Compound; Symmetry; Functional; Result
SnHg₄Se₄Te; I-4m2; DFT-LDA; formation energy from the elements -0.1 eV atom⁻¹
Sr₃Ga₂O₆; I4/mmm; hybrid DFT (HSE06); "lattice parameter a 3.848 Å; unit cell dimension c 20.17 Å; mass per unit volume 5.540 g/cm^3; average distance from each atom to its closest neighbor 2.072 Å"